Computed values

PBE+D3(BJ) gives ZnSnO2 (space group P4mm) a heat of formation of -1.1 eV/atom.